Calculations on the reaction [C6H6N]* + ZnEt2 → Et* + [C6H6N]ZnEt (ZnEt2 = diethylzinc) at a full inhibitor layer of aniline (bound by aniline → C6H6N* + ½ H2; 4.5 per nm²) on bare TiN(100) slab (supercell area of 1.78 nm²) with rev-vdW-DF2//r2SCAN+rVV10 (remark: not checked against measurements) yield a reaction energy (from the separated reactants to the adsorbed products) of 1.84 eV and a reaction energy (from the separated reactants to the separated products) of 1.79 eV.

With r2SCAN+rVV10, we obtain for the reaction O-H* + HfCl4 → O-HfCl3* + HCl at a full inhibitor layer of ethanol (bound by EtOH + OH* → C2H5O* + H2O; 3.4 per nm²), less one molecule per cell, on amorphous MoO3 with 4.1 OH per nm² (a model of molybdenum's native oxide) (1.46 nm² cell) (remark: not checked against measurements; one patch of a glass that a learned potential made) a reaction energy (from the separated reactants to the separated products) of -0.01 eV.

With rev-vdW-DF2//r2SCAN+rVV10, we obtain for the reaction C2H5S2* → C2H5S* + S* at a full inhibitor layer of 1,2-ethanedithiol (bound by ethanedithiol → C2H5S2* + ½ H2; 3.4 per nm²) on bare W(110) surface (supercell area of 1.48 nm²) (remark: r2SCAN+rVV10 missed its lab check on layers' densities and losses; the products may lie far above their lowest places) a reaction energy (to the adsorbed products) of -0.72 eV.

Calculations on the reaction Ru(acac)2(CO)2 → C12H13O6Ru* + H* (by C-H scission; Ru(acac)2(CO)2 = bis(acetylacetonato)dicarbonylruthenium) on bare Co(0001) surface (supercell area of 1.47 nm²) with r2SCAN+rVV10 (remark: not checked against measurements) yield a reaction energy (from the separated reactants to the adsorbed products, with the surface annealed) of -2.82 eV.

With r2SCAN+rVV10, we obtain for the reaction MoCl5 → MoCl4* + Cl* at a full inhibitor layer of phenylphosphonic acid (bound by PhPO3H2 → PC6H6O3* + ½ H2; 2.0 per nm²), less one molecule per cell, on bare Mo(110) surface (supercell area of 1.54 nm²) (remark: not checked against measurements) a reaction energy (from the separated reactants to the adsorbed products) of -7.17 eV.

Calculations on the reaction O-H* + HfCl4 → O-HfCl3* + HCl at a full inhibitor layer of pinacolborane (bound by HBpin + H* → BC6H12O2* + H2; 3.3 per nm²), less one molecule per cell, on amorphous HfO2 with 6.7 OH per nm² (1.19 nm² cell) with HSE06-D3(BJ)//r2SCAN+rVV10 (remark: not checked against measurements; one patch of a glass that a learned potential made) yield a reaction energy (from the separated reactants to the adsorbed products) of -1.16 eV and a reaction energy (from the separated reactants to the separated products) of -0.83 eV.

With optB88-vdW//r2SCAN+rVV10, we obtain for the reaction MoCl5 → MoCl4* + Cl* on H-terminated Ge(100)-(2×1), one H per surface dimer atom (supercell area of 1.28 nm²) (remark: not checked against measurements) a reaction energy (from the separated reactants to the adsorbed products, with the surface annealed) of -1.07 eV.

With r2SCAN+rVV10, we obtain for the reaction O-H* + Ru(PhEt)(Et-chd) → O-Ru(Et-chd)(PhEt·H)* (Ru(PhEt)(Et-chd) = (1-ethyl-1,4-cyclohexadiene)(ethylbenzene)ruthenium) on low-cristobalite SiO2(101) carrying 4.9 single (non-geminal) silanols per nm² (supercell area of 1.63 nm²) (remark: not checked against measurements) a reaction energy (from the separated reactants to the adsorbed products, with the surface annealed) of -0.33 eV.

Calculations on the reaction Ru(dmbd)(CO)3 → C9H9O3Ru* + H* (by C-H scission; Ru(dmbd)(CO)3 = tricarbonyl(2,3-dimethylbutadiene)ruthenium) on bare TiC(100) slab (supercell area of 1.21 nm²) with optB88-vdW//r2SCAN+rVV10 (remark: not checked against measurements) yield a reaction energy (from the separated reactants to the adsorbed products, with the surface annealed) of -0.92 eV.

With rev-vdW-DF2//r2SCAN+rVV10, we obtain for the reaction [C4H9S]* + MoCl5 → Cl* + [C4H9S]MoCl4 at a full inhibitor layer of butanethiol (bound by BuSH → C4H9S* + ½ H2; 5.9 per nm²) on bare Cu(100) surface (supercell area of 1.01 nm²) (remark: not checked against measurements; other bonds change too) a reaction energy (from the separated reactants to the separated products) of 0.08 eV.

With optB88-vdW//r2SCAN+rVV10, we obtain for the reaction [C6H5S]* + HfCp(NMe2)3 → NMe2* + [C6H5S]Hf(C5H5)(NMe2)2* (HfCp(NMe2)3 = (cyclopentadienyl)tris(dimethylamido)hafnium) at a full inhibitor layer of benzenethiol (bound by PhSH → C6H5S* + ½ H2; 1.9 per nm²) on bare Ru(0001) surface (supercell area of 1.57 nm²) (remark: not checked against measurements) a reaction energy (from the separated reactants to the adsorbed products) of 0.05 eV.

Calculations on the reaction Ru(CO)3(tmm·H)* + H2 → Ru(CO)2(tmm·H)(H2)* + CO on Si(100)-(2×1), with one H on each dimer atom, carrying the product of Si-H* + Ru(tmm)(CO)3 → Si-Ru(CO)3(tmm·H)* (supercell area of 1.18 nm²) with rev-vdW-DF2//r2SCAN+rVV10 (remark: not checked against measurements; the precursor's own reaction is doubtful) yield a reaction energy (from the separated reactants to the separated products) of 1.13 eV.

With rev-vdW-DF2//r2SCAN+rVV10, we obtain for the reaction [C4H9O3P]* + HfCl4 → Cl* + [C4H9O3P]HfCl3* at a full inhibitor layer of butylphosphonic acid (bound by BuPO3H2 → PC4H10O3* + H*; 2.8 per nm²), less one molecule per cell, on wurtzite CoO(0001) with 5.7 bridging OH per nm² (a model of cobalt's native oxide) (1.40 nm² cell) (remark: not checked against measurements; this method nearly closes the oxide's gap) a reaction energy (from the separated reactants to the adsorbed products) of -1.88 eV.

With optB88-vdW//r2SCAN+rVV10, we obtain for the reaction C5H7O2* + H2O → Hacac + OH* at a full inhibitor layer of acetylacetone (enol) (bound by Hacac + OH* → C5H7O2* + H2O; 3.6 per nm²) on amorphous Al2O3 with 7.2 OH per nm² (1.11 nm² cell) (remark: r2SCAN+rVV10 missed its lab check on layers' densities and losses; one patch of a glass that a learned potential made; the slab has a lower form) a reaction energy (from the separated reactants to the separated products) of 0.41 eV.

With r2SCAN+rVV10, we obtain for the reaction RuO4 → RuO3* + O* (with further changes of bonds) on bare CoSi2(111), ending in a Si-Co-Si trilayer (1.10 nm² cell) (remark: not checked against measurements; other bonds change too) a reaction energy (from the separated reactants to the adsorbed products) of -8.02 eV.

Calculations on the reaction C5H4N* + H2O → pyridine + OH* at a full inhibitor layer of pyridine (bound by pyridine → C5H4N* + H*; 3.8 per nm²) on clean (001) surface of C54-TiSi2 (supercell area of 1.57 nm²) with RPBE//r2SCAN+rVV10 (remark: r2SCAN+rVV10 missed its lab check on layers' densities and losses; other bonds change too; the slab has a lower form) yield a reaction energy (from the separated reactants to the adsorbed products) of -1.60 eV, a reaction energy (from the separated reactants to the separated products) of -1.39 eV and a desorption energy of the gaseous product of 0.21 eV.